Within HISS, NbRuRhGa (space group F-43m) is found to have a theoretical E_gap of 0.0 eV.